DD-PBE0 on HSE06 geometries predicts that Te on Si's site next to a vacancy of Si in diamond cubic Si (Fd-3m) (charge -1, spin 1/2, about Cs symmetry) has a net spin magnetization summed over all Si sites of 0.98 electrons and a net spin magnetization summed over all Te sites of 0.02 electrons.